1. underdense amorphous InGaZnO4 of density 5.53 g/cm³, Zn atom (bonded to 4 O; 2.77 Å from the defect) at interstitial H (charge -1; as H on metal; nearest metals Ga at 1.5 Å, Ga at 2.5 Å, Zn at 2.8 Å, Ga at 3.3 Å and Ga at 3.4 Å): r²SCAN (remark: not checked against measurements; a learned potential made the glass; usually not the lowest form at this charge; includes a lasting rearrangement of the glass; without the cell's charged background, about 0.2 eV higher per unit of positive charge; with the core hole its sign may differ) initial-state ΔBE(Zn 1s) vs. the Zn mean in the defect-free film -0.43 eV, Zn 1s binding energy shift in the initial-state approximation, relative to the same atom without the defect 0.07 eV